Computed values

At the r2SCAN level, La₅RuSn₃ in P6₃/mcm, no. 193 shows a density of 6.70 g/cm³, an energy above competing phases of 67 meV/atom, a cohesive energy of 4.69 eV/atom and a states at Fermi level of 0.74 per eV per atom.